Hg0.25Cd0.75S/Zn0.0625Mg0.9375Se on InP(001)
functional: HSE06 + spin-orbit coupling
electron barrier from the first layer into the second: 1.435 eV
hole barrier from the first layer into the second: 0.362 eV
computed first layer's gap: 1.602 eV
computed second layer's gap: 3.398 eV

film of L12 VRh₃ (100) on orthorhombic Ba₂PdF₆ (100)
functional: r2SCAN+rVV10 with HSE06 band edges
remark: this method failed a lab check: a barrier's change between two metals on one substrate
electron barrier: 1.14 eV
hole barrier: 2.88 eV

a-Zr₀.₆Si₀.₄O₁.₂₂N₀.₅₂/4H-SiC interface
functional: r2SCAN with hybrid band edges
remark: a learned potential made the glass; this method failed a lab check: barrier for electrons
electron barrier: 0.551 eV

rhombohedral MoS₂ (0001)/orthorhombic CsO (010) heterointerface
functional: r2SCAN+rVV10 with HSE06 band edges
valence offset (film less substrate): -0.17 eV
conduction offset (film less substrate): -1.99 eV

Fm-3m HfO2(110) on Fm-3m Ni(110)
functional: r2SCAN+rVV10
remark: an idealized interface; this method failed its lab check
inverse interface capacitance with frozen ions: 0.0 m²/F
added equivalent oxide thickness with frozen ions: 0.0 Å

β-(Al₀.₂₅Ga₀.₇₅)₂O₃–β-AlIn₀.₂₅Ga₀.₇₅O₃ heterointerface on a (001) β-AlGaO₃ substrate
functional: a dielectric-dependent hybrid + spin-orbit coupling
electron barrier from the first layer into the second: 0.070 eV
computed first layer's gap: 5.659 eV
computed second layer's gap: 5.842 eV

Pt₂Si(001) contact to Si(001) with carbon substituted for silicon at the interface, areal density 1.69 × 10¹⁴ cm⁻²
functional: HSE06
remark: another sort of site lies lower; the contact is strongly strained; the reference site may not be converged; a lone dopant may differ; an idealized interface; the same calculation in r2SCAN failed its lab check
segregation energy (from the interior of Si): -0.36 eV
segregation energy (from the interior of Pt2Si): -4.08 eV
partition energy (inside Pt2Si less inside Si): 3.72 eV

cubic HfO₂ (111)/scheelite HfGeO₄ (112) heterointerface
functional: r2SCAN+rVV10 with HSE06 band edges
valence offset (film less substrate): 0.32 eV
conduction offset (film less substrate): -0.49 eV